Calculated properties

We ran r2SCAN on Cs₂GeF₂Cl₄ (I4/mmm) (under 1 GPa pressure) and found that its computed electronic band gap is 3.45 eV.
We ran PBEsol on TeO3 (R-3c) (at 2 GPa) and found that its elastic modulus C44 is 168.4 GPa, its Poisson's ratio (Hill) is 0.140, its longitudinal sound velocity vl (polycrystalline) is 6.218 km s⁻¹, its polycrystalline shear wave velocity is 4.022 km s⁻¹ and its Debye temperature from elastic wave velocities is 583.1 K.
When La2CoSn (R3m) (-0.8% biaxial strain in the (11-20) plane) is calculated with r2SCAN, the atomic volume is 25.3 Å³/atom.
We ran WC on HfGe (Fm-3m) and found that its mean density of states in a window of roughly ±0.4 eV centred on EF is 0.275 states/eV per atom.